DFT results

Q: What does WC give for a slab cut parallel to the (001) plane of Ta3GeSi5 (~13 Å thick ({0001} of the parent hexagonal lattice), outermost Si replaced by Pt)?
A: The density of states N(E) averaged over approximately E_F ± 0.2 eV is 0.538 states/eV per atom.

Q: What does r2SCAN give for an isolated sheet of orthorhombic CoTeMoO6 (space group No. 18) (2-layer slab) (remark: not the ground state)?
A: The directional harmonic mean hole mass ⟨1/m_h*⟩⁻¹ is 5.810 m_0 and the maximum local spin moment is 2.647 μ_B.

Q: What does LDA+U give for a (10-10)-oriented hexagonal strontium nickelate surface (space group No. 186) (13.9 Å thick film)?
A: The conduction band minimum below the vacuum level is 2.9 eV.

Q: What does r2SCAN give for BaCaZn4O6 (space group C2/m) (remark: doubtful)?
A: The directional harmonic mean hole mass ⟨1/m_h*⟩⁻¹ is 1.073 m_0.

Task: estimate the HSE06 result for a (110)-oriented orthorhombic Ti3FeN surface (space group No. 63) (5.7 Å thick film).
Answer: computed band gap E_g 0.0 eV

Q: What does vdW-DF-C09 give for rhombohedral Ti4BiSb3 (space group No. 146) (remark: doubtful: it includes the strain energy of another functional's geometry)?
A: The formation energy is -0.4 eV per atom.

Q: What does r2SCAN+rVV10 give for a (11-20)-oriented rhombohedral KNCO surface (space group No. 160) (10.4 Å thick film)?
A: The conduction band minimum below the vacuum level is 0.9 eV.

Task: estimate the PBEsol result for tetragonal Mg5Si3 (space group No. 140).
Answer: density of states N(E) averaged over approximately E_F ± 0.4 eV 0.334 states/eV per atom

Q: What does PBEsol give for the (100) surface of MnPdNiGa (space group I-4m2) (5.7 Å film)?
A: The magnetization M is 1.1 μB per atom.

Q: What does r2SCAN+rVV10 give for a (110)-oriented monoclinic Pb2SeO4F2 surface (space group No. 15) (8.7 Å thick film)?
A: The conduction band minimum below the vacuum level is 2.2 eV.

Q: What does SOGGA give for monoclinic TiSn2TaSe6S2 (space group No. 6) (remark: doubtful: it includes the strain energy of another functional's geometry)?
A: The energy relative to the composition-weighted average of TiSn2TaS8 and TiSn2TaSe8 in their P2/m forms is -6.044 meV/atom.

Task: estimate the PBEsol result for a (001)-oriented monoclinic Ca2BiF surface (space group No. 14) (6.9 Å thick film).
Answer: computed lowest direct bandgap 0.945 eV

Task: estimate the SCAN+rVV10 result for A15 Nb3Ge (space group Pm-3n).
Answer: density of states N(E) averaged over approximately E_F ± 0.4 eV 1.022 states/eV per atom

Q: What does PBEsol give for tetragonal Ba2CuZn7 (space group No. 115) (remark: doubtful: it relaxed to a cell whose proportions differ from the given one's by over 8%)?
A: The formation energy is -0.1 eV per atom.

Q: What does WC give for rhombohedral ZrTaCo3Ni (space group No. 160) (remark: doubtful: the smearing may have much effect on the result)?
A: The maximum local spin moment is 0.002 μ_B.

Task: estimate the LDA+U result for a (100)-oriented monoclinic MnAuO3 surface (space group No. 11) (8.9 Å thick film) (remark: not the ground state).
Answer: maximum local spin moment 4.210 μ_B